DFT (r2SCAN) predicts that NaGdFeH₆ (F-43m) has a Gd magnetic moment of 6.92 μB and a Fe magnetic moment of -0.06 μB.
r²SCAN+U predicts that Ce₄MoO₁₀ (R-3m) has a Mo magnetic moment of 1.24 μB.
r²SCAN+U predicts that CeFeF₆ (Fm-3m) has a Ce magnetic moment of 0.96 μB, a Fe magnetic moment of 4.12 μB and a F magnetic moment of 0.08 μB.
DFT (r2SCAN) gives V₈Co (I4/mmm) a Co magnetic moment of -1.08 μB.
DFT (r2SCAN) gives MgPdRh2O6 (Cmmm) a Rh magnetic moment of 0.42 μB.
r²SCAN+U gives Sr₂MnCrCmO₇ (I4mm) a Mn magnetic moment of 2.86 μB, a Cr magnetic moment of -2.15 μB and a Cm magnetic moment of 6.64 μB.
DFT (r2SCAN) predicts that Ti₄FeCo₃ (P4/mmm) has a Ti magnetic moment of -0.42 μB and a Fe magnetic moment of 1.49 μB.
DFT (r2SCAN) gives UHfN₂ (R-3m) a U magnetic moment of 1.63 μB and a N magnetic moment of -0.04 μB.
r²SCAN+U+rVV10 gives Tl₃CoBr₆ (Cmc2₁) a Co magnetic moment of 2.57 μB.
DFT (r2SCAN) predicts that Eu(SCN)₂ (C2/c) has a Eu magnetic moment of 6.77 μB.
DFT (r2SCAN) gives CrAgAu₆ (P4/mmm) a Cr magnetic moment of 3.87 μB.
DFT (r2SCAN) gives Mn6GeSi (Amm2) a Ge magnetic moment of -0.07 μB and a Si magnetic moment of -0.07 μB.